DFT results

At the BEEF-vdW level, MgSc2Ni in #123 shows a density of states N(E) averaged over approximately EF ± 0.2 eV of 0.828 states/eV per atom and an average electron speed at the Fermi level of 3.670 10⁵ m/s.
At the DFT-PBEsol level, TiZnCd2 in #123 shows a density of states N(E) averaged over approximately EF ± 0.2 eV of 0.887 states/eV per atom, an average electron speed at the Fermi level of 3.292 10⁵ m/s and a Poisson's ratio (Voigt–Reuss–Hill average) of 0.330.
At the SG4 level, PdPt2Sb2 in #166 (+2% [11-20] uniaxial strain) shows a density of states N(E) averaged over approximately EF ± 0.2 eV of 0.365 states/eV per atom, an E_strained − E_unstrained of 1.201 meV per atom and a longitudinal stress in uniaxial tension (+) or compression (−) of 0.995 GPa.
At the DFT-r2SCAN level, Mg4MnPd5 in #123 (remark: not the ground state; doubtful) shows a density of states N(E) averaged over approximately EF ± 0.2 eV of 0.304 states/eV per atom.
According to DFT-r2SCAN, Ta2Co in #140 (under biaxial strain of +2% in the (110) plane) (remark: doubtful: the average over energy may be far from the value at the Fermi level itself, and can even change the other way) has a density of states N(E) averaged over approximately EF ± 0.2 eV of 0.861 states/eV per atom.
According to DFT-HSE06, Ti2Se3 in #166 (+2% [11-20] uniaxial strain) has a density of states N(E) averaged over approximately EF ± 0.2 eV of 0.401 states/eV per atom.
At the N12-SX level, Mg2AlSi2 in Immm shows a density of states N(E) averaged over approximately EF ± 0.2 eV of 0.276 states/eV per atom.
At the DFT-PBEsol level, TaNiGa in #189 shows a density of states N(E) averaged over approximately EF ± 0.2 eV of 0.475 states/eV per atom and a ΔE relative to F-43m of -3.71 meV per atom.
According to SCAN, CaF2-type iron disilicide has a density of states N(E) averaged over approximately EF ± 0.2 eV of 0.841 states/eV per atom and an average electron speed at the Fermi level of 4.348 10⁵ m/s.
According to DFT-r2SCAN, Ag4TeSe5 in #87 has a density of states N(E) averaged over approximately EF ± 0.2 eV of 0.505 states/eV per atom.
At the BLYP level, Y2Au4In3 in #164 shows a density of states N(E) averaged over approximately EF ± 0.2 eV of 0.370 states/eV per atom.
According to LAK, Ta2Nb2VC5 in #160 (under biaxial strain of +1.5% in the (0001) plane) has a density of states N(E) averaged over approximately EF ± 0.2 eV of 0.357 states/eV per atom.
At the DFT-r2SCAN level, Pd3RhNi in #8 shows a density of states N(E) averaged over approximately EF ± 0.2 eV of 0.980 states/eV per atom, a DOS spin polarization near EF of -59.03 % and a maximum spin magnetic moment on a single atom of 1.177 μ_B.
According to revTPSS, Zr2CrAg in P4/mmm has a density of states N(E) averaged over approximately EF ± 0.2 eV of 1.020 states/eV per atom and an average electron speed at the Fermi level of 3.019 10⁵ m/s.
At the DFT-r2SCAN level, LiBi in #194 (remark: doubtful) shows a density of states N(E) averaged over approximately EF ± 0.2 eV of 0.361 states/eV per atom.
According to DFT-r2SCAN, Fe6PtPdNi2 in #99 (under biaxial strain of -3% in the (001) plane) has a density of states N(E) averaged over approximately EF ± 0.2 eV of 0.632 states/eV per atom, a DOS spin polarization near EF of -54.50 % and a maximum spin magnetic moment on a single atom of 3.009 μ_B.